Computed values

r2SCAN+rVV10 predicts that the etch step (*Ge)2GeF2 + HF(g) + H2O(g) → (*Ge)GeF3 + *GeH + H2O(g) (HF breaking the Ge-Ge back bond, with H2O as the proton's relay; once the site has reacted with 1 HF) on Ge(111) with a monolayer of H (one on each outermost Ge atom) (1.25 nm² cell) has a change in the cell's outward dipole (at the transition state, from the surface before the step) of 0.17 e Å, a Hirshfeld charge of the reacting F atom (at the transition state) of -0.22 e, a Hirshfeld charge of the reacting O atom (at the transition state) of -0.15 e and a change in the cell's outward dipole (after the step, with any gaseous product gone, from the surface before the step) of -0.16 e Å.